Calculated properties

compound & space group & system & functional & remark & result \\
\hline
Pd4 Si4 Zr3 & Immm & - & MACE-MPA-0 (machine-learned potential) & - & lowest q = 0 optical phonon frequency ν_opt (minus sign if imaginary) 82.21 cm⁻¹ \\
Ag1 Al2 Au1 S4 & P2221 & - & PET-OMat-S+D3(BJ) (machine-learned potential) & - & lowest q = 0 optical phonon frequency ν_opt (minus sign if imaginary) -29.92 cm⁻¹ \\
C6H4S4 & P-1 & at 4 GPa & HSE06+D3(BJ) & - & lowest q = 0 optical phonon frequency ν_opt (minus sign if imaginary) 38.04 cm⁻¹ \\
Ir1 Sn1 Te4 & P2/m & - & HSE06+D3(BJ) & - & lowest q = 0 optical phonon frequency ν_opt (minus sign if imaginary) 79.17 cm⁻¹ \\
In3AlAs2Sb2 & P3m1 & - & MACE-MPA-0 (machine-learned potential) & - & lowest q = 0 optical phonon frequency ν_opt (minus sign if imaginary) 30.41 cm⁻¹ \\
C2H6Hg2O6S2 & C2/c & at 3 GPa & rVV10 & - & lowest q = 0 optical phonon frequency ν_opt (minus sign if imaginary) 27.30 cm⁻¹ \\
Br4 K2 Mn1 & I4/mmm & - & MACE-MPA-0 (machine-learned potential) & not the ground state & lowest q = 0 optical phonon frequency ν_opt (minus sign if imaginary) 21.81 cm⁻¹ \\
Ge5 Sn3 & P-43m & - & GFN1-xTB (tight binding) & - & lowest q = 0 optical phonon frequency ν_opt (minus sign if imaginary) 34.19 cm⁻¹ \\
Ge1 O4 Zr1 & C2/m & - & SevenNet-0+D3(BJ) (machine-learned potential) & - & lowest q = 0 optical phonon frequency ν_opt (minus sign if imaginary) 84.00 cm⁻¹ \\
Ba2Cu4Sn3Bi & P-4m2 & - & DFT-PBEsol & - & lowest q = 0 optical phonon frequency ν_opt (minus sign if imaginary) 18.61 cm⁻¹ \\
Ag2 Ga1 Ge1 O6 Y1 & C2 & - & MACE-MPA-0 (machine-learned potential) & - & lowest q = 0 optical phonon frequency ν_opt (minus sign if imaginary) 52.26 cm⁻¹ \\
Ga3 In2 N7 Sc2 & I4/mmm & - & PET-OMat-S (machine-learned potential) & - & lowest q = 0 optical phonon frequency ν_opt (minus sign if imaginary) -179.2 cm⁻¹ \\
Eu2CdAsSb & Cmc21 & - & PET-OMat-S (machine-learned potential) & - & lowest q = 0 optical phonon frequency ν_opt (minus sign if imaginary) 39.71 cm⁻¹ \\
Hf4SnS7Se3 & P3m1 & - & PET-OMAD-S+D3(BJ) (machine-learned potential) & - & lowest q = 0 optical phonon frequency ν_opt (minus sign if imaginary) 17.26 cm⁻¹ \\
Na2 O4 Sb1 Y1 & P2/m & - & MACE-MPA-0 (machine-learned potential) & - & lowest q = 0 optical phonon frequency ν_opt (minus sign if imaginary) -188.6 cm⁻¹ \\
Al2 S1 Se1 & P-3m1 & - & r²SCAN+D3(BJ) & - & lowest q = 0 optical phonon frequency ν_opt (minus sign if imaginary) 23.49 cm⁻¹ \\
Cr1 Ni1 Pd6 & P4/mmm & - & DFT-PBEsol & not the ground state; doubtful & lowest q = 0 optical phonon frequency ν_opt (minus sign if imaginary) 59.46 cm⁻¹ \\
Hf3 O1 Si1 & Cmcm & - & DFT-PBEsol & - & lowest q = 0 optical phonon frequency ν_opt (minus sign if imaginary) 96.80 cm⁻¹ \\
Co5 Fe3 Pd2 & P3m1 & - & PET-OMat-S (machine-learned potential) & - & lowest q = 0 optical phonon frequency ν_opt (minus sign if imaginary) 27.33 cm⁻¹ \\
O12 Sc6 U1 & R-3 & - & PBEsol+U & - & lowest q = 0 optical phonon frequency ν_opt (minus sign if imaginary) 136.2 cm⁻¹ \\
MgCd3TeSe3 & R3m & - & DFT-PBEsol & - & lowest q = 0 optical phonon frequency ν_opt (minus sign if imaginary) 34.78 cm⁻¹ \\
KSbTe2 & R3m & - & PET-OMat-S (machine-learned potential) & - & lowest q = 0 optical phonon frequency ν_opt (minus sign if imaginary) 63.64 cm⁻¹ \\
Cd4ZnS5 & I-4m2 & - & BEEF-vdW & - & lowest q = 0 optical phonon frequency ν_opt (minus sign if imaginary) 39.79 cm⁻¹; optical absorption threshold at 10 per micron 2.678 eV; reflectivity at 589 nm 20.59 %; refractive index n (λ = 589 nm) 2.631; refractive index n (λ = 193 nm) 1.964; imaginary refractive index (193 nm) 1.590 \\
La3Al4Ge2 & C2/m & - & DFT-PBEsol & - & lowest q = 0 optical phonon frequency ν_opt (minus sign if imaginary) 72.62 cm⁻¹ \\